Calculated properties

Within DFT (r2SCAN), ScNi3H [P63/mmc] is found to have a modulus of rigidity (G) of 72 GPa and a Young's modulus E of 188 GPa.